r2SCAN predicts that a (1 2 -1)-oriented surface of Ag5CuV2O8 (P1, #1) (remark: may be polar) has a surface energy of 0.72 J m-2.
r2SCAN gives a (1 1 1)-oriented surface of L12 NbRu3 a surface energy of 2.41 J m-2.
r2SCAN predicts that the (101) surface of Pt3Ga2GeSi3 (Pcca) has a surface energy of 1.08 J m-2.
r2SCAN predicts that a (0 0 1)-oriented surface of Hf2TaC3 (Immm, #71) has a surface energy of 1.74 J m-2.
r2SCAN predicts that a (1 1 -1)-oriented surface of TiTaFeCoAs2 (P21/m, #11) has a surface energy of 1.75 J m-2.
r2SCAN gives a (3 3 1)-oriented surface of NaYPd6B (F-43m, #216) a surface energy of 1.55 J m-2.
r2SCAN gives a (1 1 1)-oriented surface of TiNb3Re2B4 (Cmcm, #63) a surface energy of 3.22 J m-2.
r2SCAN gives a (10-11)-oriented surface of ScCuGe (P-62m, #189) a surface energy of 1.66 J m-2.